Calculated properties

amorphous ZrSiO4, reaction Si-O + H2O → Si-OH + H-O of one molecule with one Si-O bond, at one 1.67 Å bond picked as typical, with the attacked Si bonded to 4 O, and the leaving O to 1 Si and 2 Zr at angles of 126° and 129° to the bond, with the molecule beside it, before it reacts; r2SCAN+rVV10 (remark: a learned potential made the glass; other bonds change too); distance between the attacked Si and the leaving O 1.63 Å; internuclear distance r between the attacked silicon and the oxygen of the attacking molecule 3.22 Å; separation between the incoming molecule's O and the transferred H 1.00 Å; distance of the transferred hydrogen atom from the leaving oxygen atom 4.15 Å
a-SiOCN (11 at.% H, Si<sub>40</sub>O<sub>40</sub>N<sub>18</sub>C<sub>10</sub>H<sub>14</sub> supercell), reaction Si-O + NH3 → Si-NH2 + H-O of one molecule with one Si-O bond, at one 1.68 Å bond picked for a low transition state, with the attacked Si bonded to 2 O, 1 N and 1 C, and the leaving O to 2 Si at an angle of 153° to the bond, in the product; r2SCAN+rVV10 (remark: the glass is a bond-switching model); distance between the attacked Si and the leaving O 2.89 Å; internuclear distance r between the attacked silicon and the nitrogen of the attacking molecule 1.69 Å; separation between the incoming molecule's N and the transferred H 2.88 Å; distance of the transferred hydrogen atom from the leaving oxygen atom 0.97 Å
Si<sub>32</sub>P<sub>4</sub>O<sub>74</sub> model of phosphosilicate glass with one phosphorus atom per eight silicon atoms, reaction Si-O + HF → Si-F + H-O of one molecule with one Si-O bond, at one 1.63 Å bond picked for a low product, with the attacked Si bonded to 4 O, and the leaving O to 2 Si at an angle of 156° to the bond, in the product; r2SCAN+rVV10 (remark: the glass is a bond-switching model); distance between the attacked Si and the leaving O 4.03 Å; internuclear distance r between the attacked silicon and the fluorine of the attacking molecule 1.59 Å; separation between the incoming molecule's F and the transferred H 2.11 Å; distance of the transferred hydrogen atom from the leaving oxygen atom 0.96 Å
amorphous-phase Si<sub>2</sub>N<sub>2</sub>O, reaction Si-O + HBr → Si-Br + H-O of one molecule with one Si-O bond, at one 1.63 Å bond picked for a low transition state and for a low product, with the attacked Si bonded to 3 O and 1 N, and the leaving O to 2 Si at an angle of 120° to the bond, at the transition state; r2SCAN+rVV10 (remark: a learned potential made the glass; the attacked bond doesn't fully break); distance between the attacked Si and the leaving O 1.73 Å; internuclear distance r between the attacked silicon and the bromine of the attacking molecule 3.13 Å; separation between the incoming molecule's Br and the transferred H 1.77 Å; distance of the transferred hydrogen atom from the leaving oxygen atom 1.10 Å
OSG (SiCOH) with two methyl groups per three Si atoms (modeled as Si<sub>27</sub>C<sub>18</sub>O<sub>45</sub>H<sub>54</sub>), reaction Si-O + H2S → Si-SH + H-O of one molecule with one Si-O bond, post-reaction structure for one scissile bond (1.63 Å, chosen for a low TS), attacked Si center bound to 4 O, leaving-group O to 2 Si at 126° to the scissile bond; r2SCAN+rVV10 (remark: the glass is a bond-switching model); distance between the attacked Si and the leaving O 3.76 Å; internuclear distance r between the attacked silicon and the sulfur of the attacking molecule 2.13 Å; separation between the incoming molecule's S and the transferred H 2.71 Å; distance of the transferred hydrogen atom from the leaving oxygen atom 0.97 Å
amorphous-phase SiO<sub>2</sub>, reaction Si-O + H2 → Si-H + H-O of one molecule with one Si-O bond, product of attack on a representative 1.63 Å Si–O bond, attacked Si initially coordinated by 4 O, leaving O by 2 Si at 142° to that bond; r2SCAN+rVV10 (remark: a learned potential made the glass); distance between the attacked Si and the leaving O 2.73 Å; distance between the attacked Si and the attacking H of the molecule 1.46 Å; H(attacking)–H(transferred) distance 3.13 Å; distance of the transferred hydrogen atom from the leaving oxygen atom 0.97 Å
amorphous-phase Y<sub>2</sub>Si<sub>2</sub>O<sub>7</sub>, reaction Si-O + H2O → Si-OH + H-O of one molecule with one Si-O bond, at one 1.62 Å bond picked for a low transition state, with the attacked Si bonded to 4 O, and the leaving O to 1 Si and 2 Y at angles of 94° and 126° to the bond, with the molecule beside it, before it reacts; r2SCAN+rVV10 (remark: a learned potential made the glass; other bonds change too); distance between the attacked Si and the leaving O 1.63 Å; internuclear distance r between the attacked silicon and the oxygen of the attacking molecule 3.09 Å; separation between the incoming molecule's O and the transferred H 0.97 Å; distance of the transferred hydrogen atom from the leaving oxygen atom 2.57 Å
OSG network (SiCOH) of composition Si<sub>32</sub>C<sub>16</sub>O<sub>48</sub>H<sub>32</sub> whose bridging units are 25% CH<sub>2</sub>, reaction Si-O + HF → Si-F + H-O of one molecule with one Si-O bond, with the unreacted molecule near a typical 1.63 Å bond between the Si to be attacked (4 O neighbors) and the leaving O (2 Si neighbors, bond angle 144°); r2SCAN+rVV10 (remark: the glass is a bond-switching model); distance between the attacked Si and the leaving O 1.65 Å; internuclear distance r between the attacked silicon and the fluorine of the attacking molecule 3.59 Å; separation between the incoming molecule's F and the transferred H 0.95 Å; distance of the transferred hydrogen atom from the leaving oxygen atom 1.68 Å
amorphous SiO<sub>2</sub> (OH/Si = 1/6, modeled as Si<sub>36</sub>O<sub>75</sub>H<sub>6</sub>), reaction Si-O + H2O → Si-OH + H-O of one molecule with one Si-O bond, molecular precursor state at one 138° Si–O–Si bridge selected for a low transition state, bond to be broken 1.63 Å, 4 O on the attacked Si, 2 Si on the leaving O; r2SCAN+rVV10 (remark: the glass is a bond-switching model); distance between the attacked Si and the leaving O 1.63 Å; internuclear distance r between the attacked silicon and the oxygen of the attacking molecule 3.60 Å; separation between the incoming molecule's O and the transferred H 0.97 Å; distance of the transferred hydrogen atom from the leaving oxygen atom 2.72 Å
amorphous-phase MgSiO<sub>3</sub>, reaction Si-O + H2O → Si-OH + H-O of one molecule with one Si-O bond, at one 1.61 Å bond picked as typical, with the attacked Si bonded to 4 O, and the leaving O to 1 Si and 3 Mg at angles of 82°, 99° and 113° to the bond, in the product; r2SCAN+rVV10 (remark: a learned potential made the glass; other bonds change too; the attacked bond doesn't fully break); distance between the attacked Si and the leaving O 1.73 Å; internuclear distance r between the attacked silicon and the oxygen of the attacking molecule 1.74 Å; separation between the incoming molecule's O and the transferred H 2.38 Å; distance of the transferred hydrogen atom from the leaving oxygen atom 0.99 Å
borophosphosilicate glass (BPSG) with 3 B and 2 P atoms per 14 Si atoms (Si<sub>28</sub>B<sub>6</sub>P<sub>4</sub>O<sub>75</sub> cell), reaction Si-O + H2 → Si-H + H-O of one molecule with one Si-O bond, with the unreacted molecule near a typical 1.62 Å bond between the Si to be attacked (4 O neighbors) and the leaving O (2 Si neighbors, bond angle 143°); r2SCAN+rVV10 (remark: the glass is a bond-switching model); distance between the attacked Si and the leaving O 1.62 Å; distance between the attacked Si and the attacking H of the molecule 2.92 Å; H(attacking)–H(transferred) distance 0.74 Å; distance of the transferred hydrogen atom from the leaving oxygen atom 3.00 Å
organosilicate glass (SiCOH) with one methyl group to three Si (modelled as Si30C10O55H30), reaction Si-O + HF → Si-F + H-O of one molecule with one Si-O bond, at one 1.63 Å bond picked for a low product, with the attacked Si bonded to 3 O and 1 C, and the leaving O to 2 Si at an angle of 151° to the bond, with the molecule beside it, before it reacts; r2SCAN+rVV10 (remark: the glass is a bond-switching model); distance between the attacked Si and the leaving O 1.63 Å; internuclear distance r between the attacked silicon and the fluorine of the attacking molecule 2.77 Å; separation between the incoming molecule's F and the transferred H 0.96 Å; distance of the transferred hydrogen atom from the leaving oxygen atom 2.79 Å